Q: What does PBEsol give for CuSiP2 (No. 46)?
A: The density of states within about 0.4 eV of the Fermi energy is 0.305 states/eV per atom.

Task: estimate the OFR2 result for Be4ZnTe5 (No. 166) (remark: doubtful: it includes the strain energy of another functional's geometry).
Answer: E_form 0.02 eV atom⁻¹

Task: estimate the r²SCAN result for CdGaSbS (R3m).
Answer: E_form -0.50 eV atom⁻¹

Task: estimate the PBEsol result for Cr4Ru (No. 87) ((100) biaxial strain, ε = -1%).
Answer: average volume per atom 11.5 A^3/atom